DFT results

Crystal  Symmetry  System  Theory  Lattice thermal conductivity along a at 300 K by the Boltzmann equation in a learned potential [W/(m K)]  Lattice thermal conductivity along b at 300 K by the Boltzmann equation in a learned potential [W/(m K)]
ordered Cs₀.₅Rb₀.₅LaSiO₄  P2₁  temperature: 300  Boltzmann equation in PET-MAD, on a structure that the potential relaxed and DFT didn't  1.36  1.25